Crystal	Space group	System	Method	Remark	Result
H at the Σ7 (321)[-111] symmetric tilt grain boundary in fcc Rh	-	most stable site, one solute atom per 0.81 nm²	r2SCAN	-	shortest H-Rh distance from the solute 1.79 Å; Bader charge of the H solute -0.10 e; Voronoi volume of the H solute 9.4 Å³
Sr-site-substituted SrTiO₃ in the perovskite structure (3 Ba per 4 f.u.)	-	lowest arrangement found, (110) film clamped to the lattice of SrRuO3, space group Pmm2	r2SCAN+rVV10	not checked against measurements; for one orientation of the dopants	strain energy relative to the stress-free cell 33.5 meV per formula unit; mean in-plane stress (positive if tensile) -5.7 GPa; imposed biaxial strain (positive if tensile) -1.72 %
InGaZnO4	P2/m	Al on Ga's site next to interstitial F, Ga and Zn ordered in rows, charge +2, spin 3/2, about C1 symmetry, nucleus: Al with 5 O at 1.82 to 1.96 Å and 1 F at 1.84 Å, part of the defect, 1.96 Å from the atom with the most spin	r2SCAN on HSE06 geometries	-	quadrupole coupling eQVzz/h of ²⁷Al 6.53 MHz; net spin on the atom (in its Voronoi cell) -0.008 electrons
bare monoclinic HfO2(-111)	-	ordered monolayer of the alcohol C4H10O (R-OH → RO* + H*, R = butyl, H* on a surface anion), 2.29 molecules per nm², 1 per cell	rev-vdW-DF2	this kind of calculation missed its lab check	monolayer thickness (from the uncoated surface's top atom to the molecules', not counting H) 3.0 Å
HfPdSi	Pnma, orthorhombic	r2SCAN-optimized geometry with lattice parameters b < a < c	PBEsol + Boltzmann transport with a constant mean free path	the same calculation in r2SCAN missed its lab check; its Fermi surface is small, so slight doping could change this greatly; the mean Hall coefficient's sign depends on the scattering that is assumed	ordinary weak-field Hall coefficient at 295 K (negative if electron-like) (field along a) -113 ×10⁻¹⁰ m³/C; ordinary weak-field Hall coefficient at 295 K (negative if electron-like) (field along b) 86.0 ×10⁻¹⁰ m³/C; ordinary weak-field Hall coefficient at 295 K (negative if electron-like) (field along c) 51.6 ×10⁻¹⁰ m³/C; ordinary weak-field Hall coefficient at 295 K (negative if electron-like) (averaged over directions) 8.24 ×10⁻¹⁰ m³/C
clean (111) surface of platinum	-	one impact of a neutral 4 eV Xe atom, incident angle 45° (0° = normal), undeflected path 1.84 Å from one Pt and 1.91 Å from a second, both in the topmost layer, sample at 0 K	r2SCAN molecular dynamics	not checked against measurements; one trajectory, not a mean	kinetic energy of the reflected Xe 2.51 eV; share of its energy that the reflected Xe keeps 62.7 %; exit angle of the reflected Xe (from the normal) 61 degrees; scattering angle of the reflected Xe (from its incident direction) 75 degrees
gas-phase reaction RhCp(cod) + NH3 → Rh(NH2)(cod) + CpH	-	cod: 1,5-cyclooctadiene	ωB97M(2)//PBE0-D3(BJ)	not checked against measurements	reaction enthalpy at 298 K 236.7 kJ/mol
aqueous Ge-O scission with HF as the etching species (Ge(OH)₃-OGeH₃ cluster for GeO₂)	-	with 3 extra explicit water molecules and 1 M etchant, via an associative route	ωB97M-V/C-PCM//B3LYP-D4	this method missed its lab check; in ωB97M-V/SMD it lies below a neighboring minimum, so is no barrier from that side	Gibbs energy of the second transition state relative to the separated reactants (H transfer, 25 °C) 8.6 kJ/mol
amorphous InGaZnO_x (In/Ga/Zn molar ratio 1/1/2)	-	Ga atom (bonded to 4 O at 1.82 to 1.88 Å), pristine structure from quench run 5	LAK on r2SCAN geometries	such values missed their lab check; a learned potential made the glass	quadrupole coupling C_Q of ⁷¹Ga -11.1 MHz
amorphous InGaZnO_x (In/Ga/Zn molar ratio 2/1/3)	-	O atom (bonded to 4 Zn; 3.08 Å from the defect) at an O vacancy (charge +2; the missing O was bonded to 2 In, 1 Ga and 1 Zn; nearest metals In at 2.4 Å, In at 2.5 Å, Zn at 2.6 Å, Ga at 2.8 Å and Zn at 2.9 Å)	HSE06 on r2SCAN geometries	such values missed their lab check; a learned potential made the glass	quadrupole coupling C_Q of ¹⁷O 2.44 MHz
polar Pca2₁ phase of ZrO₂ with 3.12 cat.% La and F on 1.56% of anion sites	-	stress-free, one Zr₃₁LaO₆₃F SQS, monodomain, 1 = long axis, 3 = polarization direction with fluorite as the nonpolar reference	r2SCAN	not checked against measurements	piezoelectric constant e33 -1.54 C/m²; piezoelectric constant e31 -2.02 C/m²; piezoelectric constant e32 -1.86 C/m²; piezoelectric constant e15 -0.33 C/m²; piezoelectric constant e24 0.74 C/m²
an extra Cu atom in amorphous Na2Si2O5	-	charge +1, mean over cells	DD-PBE0 on r2SCAN geometries	not checked against measurements; a learned potential made the glass; a saddle is unconfirmed; a lower path may be missing	barrier to migrate 10 Å from its lowest site 1.81 eV
electron-induced cleavage of a free MnCl(CO)₃ molecule into neutral MnCl(CO)₂, the CO⁺ fragment ion and 2 outgoing electrons	-	-	r2SCAN-D4//ωB97X-D3(BJ)	not checked against measurements	thermochemical threshold energy at 0 K 15.51 eV
the reaction Mo(NH2)(Cp)* → Mo(Cp)* + NH2* on Mo/N-terminated β-Mo2N(001)	-	-	harmonic transition-state theory on RPBE//rev-vdW-DF2	-	log10 of the forward rate constant in s⁻¹ (200 °C) 2.8; log10 of the forward rate constant in s⁻¹ (300 °C) 4.6; log10 of the forward rate constant in s⁻¹ (400 °C) 5.9; log10 of the backward rate constant in s⁻¹ (300 °C, per site at unit coverages) 5.5
L12 ZrRh3	Pm-3m	-	r2SCAN	not checked against measurements	squared Drude plasma energy 37.9 eV²
reaction Mo((CH3)3CN)2(N(CH3)2)2* + O* → Mo(CH3C(CH2)(CH3)N)((CH3)3CN)(N(CH3)2)2* + OH* on Mo(110)	-	-	harmonic transition-state theory on rev-vdW-DF2	this method missed its lab check on barriers	log10 of the forward rate constant in s⁻¹ (200 °C, per site at unit coverages) -2.6; log10 of the forward rate constant in s⁻¹ (300 °C, per site at unit coverages) 0.1; log10 of the forward rate constant in s⁻¹ (400 °C, per site at unit coverages) 2.0; log10 of the backward rate constant in s⁻¹ (300 °C, per site at unit coverages) 6.0